Simulation summary

With r²SCAN, we obtain for Pt at the Σ11 (113)[1-10] symmetric tilt grain boundary in fcc Rh (one solute atom per 0.84 nm²) (remark: this method missed its lab check) a segregation energy from a substitutional site in bulk Rh (negative if bound) (most stable site) of -0.11 eV. With r²SCAN, we obtain for Nb segregant at the Ta-terminated Rh(111)/WC-type TaN(0001) coincidence interface (substituting for Rh 3.3 Å from the interface plane, one solute atom per 1.00 nm², matched at 16:13 surface cells, rotated by 13.9°, TaN strained by 1.5% and 1.5%) (remark: not checked against measurements; an idealized interface, with no sites tried inside the TaN) a segregation energy from a substitutional site in bulk Rh (negative if bound) of 0.23 eV.